First-principles data

With DFT (r2SCAN), we obtain for a Ga atom (neighbours O at 1.86, 1.90 and 1.91 Å; H at 1.67 and 2.05 Å; nearest metal Zn at 3.17 Å; 1.67 Å from the defect) at an O vacancy holding two H (charge 0; as two H on metals; the missing O was bonded to 1 In, 1 Ga and 2 Zn; nearest metals Ga at 1.8 Å, Zn at 2.0 Å, In at 2.2 Å, Zn at 2.3 Å and In at 3.6 Å) in amorphous InGaZnO4 (cooled at 270 K/ps) (remark: such values missed their lab check; a learned potential made the glass) a C_Q (e²qQ/h) of ⁷¹Ga of 22.4 MHz and an EFG asymmetry parameter η of 0.22.